DFT results

compound, case, functional, remark, initial-state O 1s core-level shift (CLS) from the mean O binding energy in the defect-free film [eV], "ΔEB(O 1s, initial state) with respect to the same site in the defect-free cell [eV]"
amorphous In-Ga-Zn oxide (In:Ga:Zn = 3:1:1), "O atom (bonded to 2 In and 1 Zn; 3.45 Å from the defect) at an O vacancy (charge 0; the missing O was bonded to 2 In and 2 Zn; nearest metals Zn at 1.6 Å, Zn at 1.8 Å, In at 1.8 Å, In at 2.5 Å and Zn at 3.7 Å)", r2SCAN, not checked against measurements; a learned potential made the glass; with the core hole its sign may differ, -0.17, -0.05
In2O3 in the amorphous state, "O atom (bonded to 4 In; 3.93 Å from the defect) at interstitial H (charge -1; as H on metal; nearest metals In at 1.8 Å, In at 2.0 Å, In at 3.1 Å, In at 3.2 Å and In at 3.2 Å)", r2SCAN, "not checked against measurements; a learned potential made the glass; usually not the lowest form at this charge; without the cell's charged background, about 0.2 eV higher per unit of positive charge; with the core hole its sign may differ", 0.37, -0.11
amorphous InGaZnO_x (In/Ga/Zn molar ratio 4/2/3), "O atom (bonded to 2 In and 1 Ga; 3.23 Å from the defect) at an O vacancy holding one H (charge -1; as H on metal; the missing O was bonded to 3 In and 1 Zn; nearest metals In at 2.0 Å, In at 2.0 Å, Zn at 2.3 Å, In at 2.7 Å and Zn at 3.2 Å)", r2SCAN, "not checked against measurements; a learned potential made the glass; it may ionize in a larger cell; metals trap two of the electrons, and in HSE06 such forms are almost never as stable as charge +1; without the cell's charged background, about 0.2 eV higher per unit of positive charge; with the core hole its sign may differ", -0.47, -0.18
"gallium zinc oxide (amorphous, 1 Ga per 5 Zn)", "O atom (bonded to 4 Zn; 3.09 Å from the defect) at an O vacancy holding one H (charge +1; as H on metal; the missing O was bonded to 4 Zn; nearest metals Zn at 1.8 Å, Zn at 1.9 Å, Zn at 2.6 Å, Zn at 2.7 Å and Zn at 3.1 Å)", r2SCAN, "not checked against measurements; a learned potential made the glass; without the cell's charged background, about 0.2 eV higher per unit of positive charge; with the core hole its sign may differ", 0.36, -0.18
"indium gallium oxide (amorphous, 2 In per 1 Ga)", "O atom (bonded to 2 In and 1 Ga; 3.66 Å from the defect) at an O vacancy (charge +2; the missing O was bonded to 3 In and 1 Ga; nearest metals Ga at 1.8 Å, In at 2.1 Å, In at 2.1 Å, In at 2.6 Å and Ga at 3.8 Å)", r2SCAN, "not checked against measurements; a learned potential made the glass; includes a lasting rearrangement of the glass; without the cell's charged background, about 0.2 eV higher per unit of positive charge; with the core hole its sign may differ", -0.01, -0.04
"indium zinc oxide (amorphous, 1 In per 5 Zn)", "O atom (bonded to 2 In and 2 Zn; 3.12 Å from the defect) at an O vacancy (charge 0; the missing O was bonded to 1 In and 3 Zn; nearest metals In at 2.1 Å, Zn at 2.2 Å, Zn at 2.5 Å, Zn at 2.7 Å and Zn at 3.1 Å)", r2SCAN, not checked against measurements; a learned potential made the glass; it may ionize in a larger cell; with the core hole its sign may differ, 0.21, -0.01
amorphous In-Ga oxide (In:Ga = 1:5), "O atom (bonded to 3 Ga; 3.05 Å from the defect) at an O vacancy holding one H (charge +1; as H on metal; the missing O was bonded to 3 Ga; nearest metals Ga at 1.5 Å, Ga at 1.9 Å, Ga at 3.4 Å, Ga at 3.6 Å and Ga at 3.6 Å)", r2SCAN, "not checked against measurements; a learned potential made the glass; includes a lasting rearrangement of the glass; without the cell's charged background, about 0.2 eV higher per unit of positive charge; with the core hole its sign may differ", 0.38, 0.08
amorphous Ga-Zn oxide (Ga:Zn = 1:2), "O atom (bonded to 1 Ga and 3 Zn; 3.43 Å from the defect) at an O vacancy holding one H (charge +1; as H on metal; the missing O was bonded to 1 Ga and 2 Zn; nearest metals Ga at 1.7 Å, Zn at 1.9 Å, Zn at 3.3 Å, Zn at 3.3 Å and Ga at 3.3 Å)", r2SCAN, "not checked against measurements; a learned potential made the glass; without the cell's charged background, about 0.2 eV higher per unit of positive charge; with the core hole its sign may differ", -0.04, 0.03
amorphous InGaZnO_x (In/Ga/Zn molar ratio 1/2/1), "O atom (bonded to 1 In, 2 Ga and 1 Zn; 3.82 Å from the defect) at interstitial H (charge -1; as a hydroxyl; nearest metals Ga at 2.3 Å, Ga at 2.3 Å, Zn at 2.8 Å, Zn at 3.0 Å and In at 3.0 Å)", r2SCAN, "not checked against measurements; a learned potential made the glass; metals trap two of the electrons, and in HSE06 such forms are almost never as stable as charge +1; includes a lasting rearrangement of the glass; without the cell's charged background, about 0.2 eV higher per unit of positive charge; with the core hole its sign may differ", 0.02, -0.32
amorphous InGaZnO_x (In/Ga/Zn molar ratio 2/1/3), "O atom (bonded to 3 In and 1 Zn; 3.07 Å from the defect) at interstitial H (charge -1; as a hydroxyl; nearest metals In at 2.5 Å, In at 2.5 Å, Zn at 2.9 Å, In at 2.9 Å and Zn at 3.0 Å)", r2SCAN, "not checked against measurements; a learned potential made the glass; metals trap two of the electrons, and in HSE06 such forms are almost never as stable as charge +1; includes a lasting rearrangement of the glass; without the cell's charged background, about 0.2 eV higher per unit of positive charge; with the core hole its sign may differ", -0.24, -0.19
"indium gallium oxide (amorphous, 3 In per 1 Ga)", "O atom (bonded to 3 In and 1 Ga; 2.90 Å from the defect) (the lower in shift of 2 such) at an O vacancy (charge 0; the missing O was bonded to 3 In and 1 Ga; nearest metals Ga at 1.6 Å, In at 2.0 Å, In at 2.3 Å, In at 2.7 Å and Ga at 3.4 Å)", r2SCAN, not checked against measurements; a learned potential made the glass; it may ionize in a larger cell; with the core hole its sign may differ, -0.17, 0.08
amorphous In-Ga-Zn oxide (In:Ga:Zn = 3:2:1), "O atom (bonded to 2 In, 1 Ga and 1 Zn; 2.74 Å from the defect) at interstitial H (charge -1; as a hydroxyl; nearest metals Zn at 2.2 Å, Zn at 2.4 Å, Zn at 2.5 Å, In at 3.0 Å and In at 3.1 Å)", r2SCAN, "not checked against measurements; a learned potential made the glass; the structure isn't a minimum in HSE06; it may ionize in a larger cell; metals trap two of the electrons, and in HSE06 such forms are almost never as stable as charge +1; without the cell's charged background, about 0.2 eV higher per unit of positive charge; with the core hole its sign may differ", 0.03, -0.06
"indium zinc oxide (amorphous, 1 In per 1 Zn)", "O atom (bonded to 1 In and 2 Zn; to 2 In and 2 Zn without the defect; 2.67 Å from the defect) at an O vacancy holding two H (charge 0; as two H on metals; the missing O was bonded to 3 In and 1 Zn; nearest metals Zn at 1.9 Å, In at 2.1 Å, In at 2.2 Å, In at 2.8 Å and In at 3.0 Å)", r2SCAN, not checked against measurements; a learned potential made the glass; with the core hole its sign may differ, -0.31, 0.02
"gallium zinc oxide (amorphous, 1 Ga per 1 Zn)", "O atom (neighbours Ga at 1.87 Å (which has 4 O), Ga at 1.93 Å (3 O), Zn at 2.10 Å (4 O); 2.94 Å from the defect) at an O vacancy (charge 0; the missing O was bonded to 2 Ga and 1 Zn; nearest metals Ga at 1.2 Å, Ga at 1.6 Å, Zn at 2.1 Å, Zn at 2.8 Å and Ga at 3.2 Å)", r2SCAN, not checked against measurements; a learned potential made the glass; with the core hole its sign may differ, 0.23, -0.25
amorphous InGaZnO_x (In/Ga/Zn molar ratio 2/3/1), "O atom (bonded to 1 In, 2 Ga and 1 Zn; 2.84 Å from the defect) at interstitial H (charge +1; as a hydroxyl; nearest metals Zn at 2.3 Å, Zn at 2.4 Å, Ga at 2.4 Å, Ga at 2.5 Å and In at 3.0 Å)", r2SCAN, "not checked against measurements; a learned potential made the glass; without the cell's charged background, about 0.2 eV higher per unit of positive charge; with the core hole its sign may differ", 0.67, 0.10
"indium zinc oxide (amorphous, 1 In per 3 Zn)", "O atom (bonded to 1 In and 2 Zn; to 1 In and 3 Zn without the defect; 1.53 Å from the defect) at interstitial H (charge -1; as a hydroxyl; nearest metals Zn at 2.3 Å, Zn at 2.5 Å, Zn at 2.7 Å, In at 2.7 Å and In at 2.7 Å)", r2SCAN, "not checked against measurements; a learned potential made the glass; it may ionize in a larger cell; metals trap two of the electrons, and in HSE06 such forms are almost never as stable as charge +1; without the cell's charged background, about 0.2 eV higher per unit of positive charge; with the core hole its sign may differ", -0.16, -1.08
amorphous In-Ga-Zn oxide (In:Ga:Zn = 1:3:6), "O atom (bonded to 1 Ga and 2 Zn; 3.54 Å from the defect) at an O vacancy holding one H (charge -1; as H on metal; the missing O was bonded to 2 Ga and 2 Zn; nearest metals Zn at 1.8 Å, Zn at 2.2 Å, Ga at 2.7 Å, Ga at 3.1 Å and Ga at 3.4 Å)", r2SCAN, "not checked against measurements; a learned potential made the glass; it may ionize in a larger cell; metals trap two of the electrons, and in HSE06 such forms are almost never as stable as charge +1; without the cell's charged background, about 0.2 eV higher per unit of positive charge; with the core hole its sign may differ", -0.20, 0.19
amorphous In-Ga oxide (In:Ga = 1:2), "O atom (bonded to 1 In and 2 Ga; 3.14 Å from the defect) at interstitial H (charge +1; as a hydroxyl; nearest metals Ga at 2.2 Å, Ga at 2.4 Å, Ga at 2.5 Å, In at 2.9 Å and Ga at 3.3 Å)", r2SCAN, "not checked against measurements; a learned potential made the glass; without the cell's charged background, about 0.2 eV higher per unit of positive charge; with the core hole its sign may differ", 0.30, 0.34
amorphous InGaZnO4 (cooled at 3 K/ps), "O atom (bonded to 1 In, 2 Ga and 1 Zn; 3.37 Å from the defect) at an O vacancy with one H 3.6 Å away (charge -1; as H on metal; the missing O was bonded to 2 In and 1 Zn; the metals nearest to the vacant site are Zn at 1.4 Å, Ga at 1.5 Å, In at 2.4 Å, Zn at 2.9 Å and Zn at 3.5 Å)", r2SCAN, "not checked against measurements; a learned potential made the glass; metals trap two of the electrons, and in HSE06 such forms are almost never as stable as charge +1; without the cell's charged background, about 0.2 eV higher per unit of positive charge; with the core hole its sign may differ", 0.38, 0.09
amorphous In-Ga-Zn oxide (In:Ga:Zn = 1:4:1), "O atom (bonded to 3 Ga; 3.74 Å from the defect) at interstitial H (charge -1; as a hydroxyl; nearest metals Ga at 2.5 Å, In at 2.7 Å, In at 2.8 Å, In at 3.2 Å and Ga at 3.2 Å)", r2SCAN, "not checked against measurements; a learned potential made the glass; metals trap two of the electrons, and in HSE06 such forms are almost never as stable as charge +1; without the cell's charged background, about 0.2 eV higher per unit of positive charge; with the core hole its sign may differ", -0.49, -0.19
"gallium zinc oxide (amorphous, 5 Ga per 1 Zn)", "O atom (bonded to 3 Ga; 2.91 Å from the defect) at an O vacancy (charge +2; the missing O was bonded to 3 Ga; nearest metals Ga at 2.2 Å, Ga at 2.3 Å, Ga at 2.4 Å, Ga at 2.9 Å and Ga at 3.3 Å)", r2SCAN, "not checked against measurements; a learned potential made the glass; without the cell's charged background, about 0.2 eV higher per unit of positive charge; with the core hole its sign may differ", 0.93, 0.42
"gallium zinc oxide (amorphous, 2 Ga per 1 Zn)", "O atom (bonded to 2 Ga and 1 Zn; 2.84 Å from the defect) at an O vacancy holding one H (charge -1; as H on metal; the missing O was bonded to 2 Ga and 1 Zn; nearest metals Ga at 1.7 Å, Zn at 2.0 Å, Ga at 2.5 Å, Zn at 3.0 Å and Ga at 3.1 Å)", r2SCAN, "not checked against measurements; a learned potential made the glass; metals trap two of the electrons; without the cell's charged background, about 0.2 eV higher per unit of positive charge; with the core hole its sign may differ", 0.14, 0.11
amorphous InGaZnO_x (In/Ga/Zn molar ratio 2/1/2), "O atom (bonded to 2 In and 1 Ga; 3.93 Å from the defect) at interstitial H (charge +1; as a hydroxyl; nearest metals In at 2.6 Å, Zn at 2.7 Å, In at 2.7 Å, Ga at 2.7 Å and In at 3.0 Å)", r2SCAN, "not checked against measurements; a learned potential made the glass; without the cell's charged background, about 0.2 eV higher per unit of positive charge; with the core hole its sign may differ", 0.05, -0.03
amorphous In-Zn oxide (In:Zn = 5:1), "O atom (bonded to 4 In; 2.91 Å from the defect) at an O vacancy with one H 3.7 Å away (charge -1; as H on metal; the missing O was bonded to 3 In; the metals nearest to the vacant site are In at 1.9 Å, In at 2.0 Å, In at 2.4 Å, In at 2.7 Å and Zn at 4.0 Å)", r2SCAN, "not checked against measurements; a learned potential made the glass; the structure isn't a minimum in HSE06; it may ionize in a larger cell; metals trap two of the electrons, and in HSE06 such forms are almost never as stable as charge +1; without the cell's charged background, about 0.2 eV higher per unit of positive charge; with the core hole its sign may differ", 0.15, 0.20
amorphous InGaZnO_x (In/Ga/Zn molar ratio 2/1/1), "O atom (bonded to 2 In and 2 Zn; 3.39 Å from the defect) at an O vacancy with one H 3.1 Å away (charge -1; as H on metal; the missing O was bonded to 1 Ga and 2 Zn; the metals nearest to the vacant site are Zn at 1.6 Å, Ga at 1.6 Å, Zn at 2.2 Å, Zn at 2.6 Å and In at 3.3 Å)", r2SCAN, "not checked against measurements; a learned potential made the glass; the structure isn't a minimum in HSE06; it may ionize in a larger cell; metals trap two of the electrons, and in HSE06 such forms are almost never as stable as charge +1; without the cell's charged background, about 0.2 eV higher per unit of positive charge; with the core hole its sign may differ", 0.22, 0.20
Ga2O3 in the amorphous state, "O atom (bonded to 3 Ga; 3.86 Å from the defect) at interstitial H (charge +1; as a hydroxyl; nearest metals Ga at 2.4 Å, Ga at 2.5 Å, Ga at 2.5 Å, Ga at 2.6 Å and Ga at 3.0 Å)", r2SCAN, "not checked against measurements; a learned potential made the glass; without the cell's charged background, about 0.2 eV higher per unit of positive charge; with the core hole its sign may differ", -0.14, 0.20
amorphous InGaZnO_x (In/Ga/Zn molar ratio 5/1/6), "O atom (bonded to 2 In and 2 Ga; 3.89 Å from the defect) at an O vacancy (charge +2; the missing O was bonded to 2 In and 2 Zn; nearest metals Zn at 2.1 Å, In at 2.2 Å, In at 2.6 Å, Zn at 2.8 Å and Zn at 3.1 Å)", r2SCAN, "not checked against measurements; a learned potential made the glass; without the cell's charged background, about 0.2 eV higher per unit of positive charge; with the core hole its sign may differ", 1.18, 0.25
amorphous InGaZnO_x (In/Ga/Zn molar ratio 5/1/3), "O atom (bonded to 3 In and 1 Zn; 3.78 Å from the defect) at an O vacancy with one H 3.7 Å away (charge +1; as H on metal; the missing O was bonded to 3 In and 1 Zn; the metals nearest to the vacant site are Zn at 1.6 Å, In at 2.1 Å, In at 2.6 Å, Zn at 3.0 Å and In at 3.0 Å)", r2SCAN, "not checked against measurements; a learned potential made the glass; without the cell's charged background, about 0.2 eV higher per unit of positive charge; with the core hole its sign may differ", 0.46, 0.04
"indium zinc oxide (amorphous, 2 In per 1 Zn)", "O atom (bonded to 2 In and 2 Zn; 3.58 Å from the defect) at interstitial H (charge +1; as a hydroxyl; nearest metals In at 2.7 Å, In at 2.8 Å, Zn at 2.8 Å, In at 2.9 Å and In at 3.1 Å)", r2SCAN, "not checked against measurements; a learned potential made the glass; without the cell's charged background, about 0.2 eV higher per unit of positive charge; with the core hole its sign may differ", -0.40, -0.04
amorphous InGaZnO_x (In/Ga/Zn molar ratio 1/1/2), "O atom (bonded to 4 Zn; 3.70 Å from the defect) at an O vacancy with one H 3.7 Å away (charge -1; as H on metal; the missing O was bonded to 2 Ga and 1 Zn; the metals nearest to the vacant site are Zn at 1.4 Å, In at 1.9 Å, Zn at 2.3 Å, Ga at 3.0 Å and Zn at 3.3 Å)", r2SCAN, "not checked against measurements; a learned potential made the glass; metals trap two of the electrons, and in HSE06 such forms are almost never as stable as charge +1; without the cell's charged background, about 0.2 eV higher per unit of positive charge; with the core hole its sign may differ", -0.32, -0.34
amorphous InGaZnO_x (In/Ga/Zn molar ratio 10/1/1), "O atom (bonded to 4 In; 3.27 Å from the defect) at an O vacancy (charge +2; the missing O was bonded to 4 In; nearest metals In at 2.1 Å, In at 2.2 Å, In at 2.5 Å, In at 2.7 Å and In at 3.0 Å)", r2SCAN, "not checked against measurements; a learned potential made the glass; includes a lasting rearrangement of the glass; without the cell's charged background, about 0.2 eV higher per unit of positive charge; with the core hole its sign may differ", 0.20, 0.16